Computed values

LDA on r2SCAN+rVV10 geometries gives a shorted capacitor of wurtzite AlN (0001) between Pt(110) electrodes (8 cation planes thick, fcc Pt strained to fit the film, abrupt single-domain model) (remark: not checked against measurements; an electrode reconstructed) an internal electric field along the film normal (positive along the polarization) of -0.9 MV/cm.
LDA on r2SCAN+rVV10 geometries predicts that a tetragonal BaTiO₃(001) thin film (space group P4mm) with palladium (001) top and bottom electrodes shorted together (16-cation-layer film, bottom/top termination TiO₂/BaO, fcc-Pd strained to the film lattice, abrupt monodomain model, upward polarization obtained by spontaneous switching of the downward state) (remark: not checked against measurements) has an internal electric field along the film normal (positive along the polarization) of 0.4 MV/cm.
LDA on r2SCAN+rVV10 geometries predicts that a shorted capacitor of wurtzite Al0.67Sc0.33N (0001) between Ti-ended TiN(111) electrodes (10 cation planes thick, ordered alloy with zigzag chains of the rarer cation, rock-salt TiN strained to fit the film, abrupt single-domain model) (remark: not checked against measurements; the electrode is strained by up to 5.6%) has an internal electric field along the film normal (positive along the polarization) of 4.2 MV/cm.
PBEsol on r2SCAN+rVV10 geometries gives (0001)-oriented wurtzite Al₀.₈₆Sc₀.₁₄N between shorted (111)-oriented copper electrodes (single-domain ordered-alloy slab with 8 cation planes, minority cations forming zigzag chains, fcc copper strained to fit the slab, atomically abrupt interfaces) (remark: not checked against measurements) an internal electric field along the film normal (positive along the polarization) of -0.6 MV/cm.
LDA on r2SCAN+rVV10 geometries gives a shorted capacitor of tetragonal (P4mm) BaTiO3 (001) between SrO-ended SrRuO3(001) electrodes (25 cation planes thick, ending in TiO2, cubic perovskite SrRuO3 strained to fit the film, abrupt single-domain model) (remark: not checked against measurements; a band edge is near the Fermi level in r2SCAN+rVV10, so carriers may spill into the film) an internal electric field along the film normal (positive along the polarization) of -1.7 MV/cm.
r2SCAN+rVV10 predicts that a shorted capacitor of wurtzite GaN (0001) between Pt(111) electrodes (8 cation planes thick, fcc Pt strained to fit the film, abrupt single-domain model) (remark: not checked against measurements) has an internal electric field along the film normal (positive along the polarization) of 0.6 MV/cm.
RPBE on r2SCAN+rVV10 geometries predicts that the MoN/o-HfO₂/MoN stack in short circuit ((001)-oriented Pca2_1 film, Mo-terminated (0001) electrodes) (8 cation layers thick, NiAs-type MoN strained to match the film, abrupt interfaces, single domain, polarization referenced to cubic fluorite) (remark: not checked against measurements; the electrode is strained by up to 5.7%) has an internal electric field along the film normal (positive along the polarization) of 2.4 MV/cm.
LDA on r2SCAN+rVV10 geometries predicts that the short-circuited Mo(110)/Pca2_1-Hf₀.₅Zr₀.₅O₂(001)/Mo(110) heterostructure (abrupt-interface single-domain slab with 8 cation planes, ordered cation arrangement, film lattice imposed in plane on bcc Mo, zero of polarization at cubic fluorite, 1/6 O inserted at the top interface per topmost cation, P toward the bottom electrode) (remark: not checked against measurements) has an internal electric field along the film normal (positive along the polarization) of 0.4 MV/cm.
PBEsol on r2SCAN+rVV10 geometries gives a shorted capacitor of polar (Pca21) ZrO2 (001) between Ti-ended TiN(111) electrodes (8 cation planes thick, rock-salt TiN strained to fit the film, abrupt single-domain model, polarization counted from cubic fluorite) (remark: not checked against measurements; a band edge is near the Fermi level in r2SCAN+rVV10, so carriers may spill into the film) an internal electric field along the film normal (positive along the polarization) of -2.7 MV/cm.
LDA on r2SCAN+rVV10 geometries predicts that the TiN/o-HfO₂/TiN stack in short circuit ((001)-oriented Pca2_1 film, Ti-terminated (111) electrodes) (tFE = 6 cation layers, B1-TiN strained to the FE lattice, abrupt monodomain model, P vs. cubic fluorite) (remark: not checked against measurements; the film is so thin that its interfaces distort its middle) has an internal electric field along the film normal (positive along the polarization) of 0.8 MV/cm.
TASK on r2SCAN+rVV10 geometries gives the short-circuited W(110)/Pca2_1-Hf₀.₅Zr₀.₅O₂(001)/W(110) heterostructure (8 cation planes thick, ordered alloy, bcc W strained to fit the film, abrupt single-domain model, polarization counted from cubic fluorite, with 1 O removed for each outermost cation at its top interface, polarized toward the top interface) (remark: not checked against measurements) an internal electric field along the film normal (positive along the polarization) of -6.1 MV/cm.
RPBE on r2SCAN+rVV10 geometries predicts that (0001)-oriented wurtzite Al₀.₆₇Sc₀.₃₃N between shorted (110)-oriented molybdenum electrodes (8 cation planes thick, ordered alloy with zigzag chains of the rarer cation, bcc Mo strained to fit the film, abrupt single-domain model, with 2/3 N added for each outermost cation at its top interface, polarized away from the top interface) (remark: not checked against measurements; an electrode reconstructed) has an internal electric field along the film normal (positive along the polarization) of -2.2 MV/cm.